With PBEsol on HSE06 geometries, we obtain for interstitial B in diamond cubic Si (Fd-3m, #227) (charge 0, spin 1/2, about Cs symmetry, nucleus: Si with 4 Si at 2.32 to 2.35 Å, 6.67 Å from the atom with the most spin) (remark: this charge is never the stable one) a spin density integrated over the atom's Voronoi cell of 0.018 electrons.